gas-phase reaction Al(N(CH3)2)2(EtCp) → Al(cyclo[C(CHCH3)CHCHCHCH])(N(CH3)2) + HN(CH3)2 / transition-state theory on ωB97M(2)//PBE0-D3(BJ) with Lindemann falloff (remark: the same calculation in ωB97M-V missed its lab check on main-group rates; the saddle lies below the separated products) / log10 of the upper limit to the rate constant in s⁻¹ at 300 °C in 100 Pa of N2: -1.7
corundum (alumina), hydrogen interstitial, charge 0, spin 1/2, about S6 symmetry, nucleus: Al with 6 O at 1.85 to 1.97 Å, 5.51 Å from the atom with the most spin, mean of 6 alike / DD-PBE0 on HSE06 geometries (remark: this charge is never the stable one; the isotropic part lacks core polarization) / ²⁷Al Fermi contact coupling A_iso: 1.07 MHz / ²⁷Al anisotropic hyperfine constant b (A∥ = a + 2b): 0.13 MHz
reaction HF + GaCl2(NH2)(H2O) → NH3 + GaFCl2(H2O) in aqueous solution, undissociated species, c = 1 mol/L, pure H2O as implicit solvent only / LC-ωPBE-D3(BJ)/SMD//B3LYP-D4 (remark: checked against only a few measurements; the continuum hydrates HF too weakly) / free-energy change ΔG from reactants to products at 25 °C: 20.6 kJ mol⁻¹
Mo(NH2)(HF)F3 adsorbed on Mo/N-terminated β-Mo2N(001) / rev-vdW-DF2 / net Bader charge of the adsorbate: -1.15 e / ΔWF on adsorption, 1.08 nm² per adsorbate: -0.18 eV / highest adsorbate normal-mode frequency (harmonic approximation): 3556 cm-1